Rh2FeHf3 (P4/mmm, no. 123), Ni_Rh defect, substituted fraction x = 1/8
functional: DFT (PBEsol)
density of states within about 0.4 eV of the Fermi level: 0.767 states/eV per atom
spin polarisation near the Fermi level: 11.64 %
largest spin moment on one atom: 0.794 μB

CuAuBa2 (Pmc21, no. 26), Zn_Au defect, substituted fraction x = 1/8
functional: r2SCAN meta-GGA
density of states within about 0.4 eV of the Fermi level: 0.668 states/eV per atom